[transition-state theory on rev-vdW-DF2//r2SCAN+rVV10 (no better than guessing on published processes)] uncovered W(110) vs. NH₂/NH-terminated amorphous Si₃N₄ (4.3 and 4.3 per nm² respectively), initial uptake of tetrakis(dimethylamido)hafnium after the inhibitor 1-hexyne (100 Pa; a layer with a one-molecule gap in each cell wherever it stays), under 10 Pa of precursor (remark: this method missed its lab check on sticking probabilities; first steps on ideal surfaces, not a film's selectivity; one patch of a glass that a learned potential made; the slab has a lower form; this approach missed its lab check on selectivity; uptake on W(110) is rough): log10 of the uptake rate on W(110) over that on Si3N4 (150 °C) = -22.2, log10 of the uptake rate on W(110) over that on Si3N4 (250 °C) = -18.0, log10 of the uptake rate on W(110) over that on Si3N4 (350 °C) = -15.1